First-principles data

[r2SCAN ΔSCF on r2SCAN+rVV10 geometries] clean wurtzite ZnO(10-10), surface Zn atom (bonded to 3 O, and to F of the adsorbate; 0.1 Å above the adsorbate-free surface's top heavy atom; Zn-O 1.93 to 2.06 Å, Zn-adsorbate F 1.86 Å; one of 2 alike) beside reacted NF3 (split into FN (on O) and 2 × F (on Zn)), surface coverage 0.75 nm⁻² (remark: its lab check passed, but had no case like this; other products may be lower): Zn 2p3/2 binding energy shift relative to the substrate peak = 0.21 eV, initial-state contribution to the Zn 2p3/2 core-level shift relative to the substrate peak = -0.08 eV, Zn 2p3/2 core-level shift from the substrate line (final-state part only) = 0.29 eV